DFT results

a 4-atom Ru cluster on TiN(111) terminated by a complete O layer at the positions of the next N layer (lowest-energy structure found, unreacted with the surface) was studied in RPBE (remark: the same calculation in r2SCAN+rVV10 missed its lab check; rests on an intact structure that is metastable against reacting with the surface; an idealized termination), where its reaction energy for dissociation into adsorbed fragments of 2 and 2 atoms equals 3.76 eV. Within rev-vdW-DF2, a cluster of 4 Ta atoms on a MoS2 monolayer (lowest-energy structure found, unreacted with the surface) (remark: the same calculation in r2SCAN+rVV10 missed its lab check; a much lower form may have been missed; rests on an intact structure that is metastable against reacting with the surface) is found to have a reaction energy for dissociation into adsorbed fragments of 2 and 2 atoms of 6.11 eV. a cluster of 4 Co atoms on a WS2 monolayer (lowest-energy structure found, unreacted with the surface) was studied in HSE06+D3(BJ)//r2SCAN+rVV10 (remark: the same calculation in r2SCAN+rVV10 missed its lab check; rests on an intact structure that is metastable against reacting with the surface), where its reaction energy for dissociation into adsorbed fragments of 2 and 2 atoms equals 1.46 eV. Within PBEsol, Ta_4 supported on non-terminated Si(100) with a p(2×2) buckled-dimer structure (lowest-energy structure found, unreacted with the surface) (remark: the same calculation in r2SCAN+rVV10 missed its lab check; an atom lies within the surface; rests on an intact structure that is metastable against reacting with the surface; the flat form isn't level) is found to have a reaction energy for dissociation into adsorbed fragments of 2 and 2 atoms of 2.85 eV. Co_4 on θ-TaN(0001) terminated by 1 ML NH at the next N sites (lowest-energy structure found, unreacted with the surface) was studied in PBEsol (remark: the same calculation in r2SCAN+rVV10 missed its lab check; rests on an intact structure that is metastable against reacting with the surface; an idealized termination), where its reaction energy for dissociation into adsorbed fragments of 2 and 2 atoms equals 3.26 eV. Within PBEsol, a cluster of 4 Ru atoms on a MoSe2 monolayer (lowest-energy structure found, unreacted with the surface) (remark: the same calculation in r2SCAN+rVV10 missed its lab check; rests on an intact structure that is metastable against reacting with the surface) is found to have a reaction energy for dissociation into adsorbed fragments of 2 and 2 atoms of 4.59 eV. Within rev-vdW-DF2, Ta_4 on clean AlN(10-10) (lowest-energy structure found, unreacted with the surface) (remark: the same calculation in r2SCAN+rVV10 missed its lab check; rests on an intact structure that is metastable against reacting with the surface; the flat form isn't level) is found to have a reaction energy for dissociation into adsorbed fragments of 2 and 2 atoms of 3.17 eV.